* CoCrO4 (space group I-4): r²SCAN+U density ρ 2.42 g/cm^3 [observed: CoCrO4 (phase not stated): density = 4 g/cm³ (298 K)]
* La6OsI10 (space group P-1): r²SCAN+rVV10 density ρ 5.39 g/cm^3, energy above the convex hull of competing phases -8 meV atom⁻¹, cohesive energy of the solid 4.37 eV atom⁻¹
* VTcI6 (space group P4_2/m): r²SCAN+rVV10 density ρ 5.09 g/cm^3, energy above the convex hull of competing phases 3 meV atom⁻¹, cohesive energy of the solid 2.99 eV atom⁻¹
* SrYPt2 (space group Cmcm): PBE density ρ 9.47 g/cm^3, cohesive energy of the solid 5.18 eV atom⁻¹, N(EF) 0.52 per eV per atom
* MnFe3 (space group P4/mmm): r2SCAN density ρ 7.60 g/cm^3, energy above the convex hull of competing phases 79 meV atom⁻¹, cohesive energy of the solid 4.23 eV atom⁻¹, N(EF) 0.75 per eV per atom
* LiFe(AsO4)(OH) (space group P-1): r²SCAN+U+rVV10 density ρ 3.93 g/cm^3, energy above the convex hull of competing phases -15 meV atom⁻¹
* Mg2IrH5 (space group P4/nmm): r2SCAN density ρ 5.63 g/cm^3, cohesive energy of the solid 3.21 eV atom⁻¹
* AgRhF4 (space group Cmmm): r2SCAN density ρ 5.39 g/cm^3, energy above the convex hull of competing phases 54 meV atom⁻¹, cohesive energy of the solid 3.53 eV atom⁻¹